Simulation summary

compound & space group & method & result \\
\hline
TiNbCo4 & F-43m & r2SCAN meta-GGA & stiffness matrix element C11 261 GPa; stiffness matrix element C12 165 GPa; stiffness matrix element C44 110 GPa \\
Hf₂Ni₄AlSi₃ & P4̄m2 & r2SCAN meta-GGA & magnitude of e²qQ/h at the Al site 3.82 MHz; max. NQR freq. (Al) 1.15 MHz \\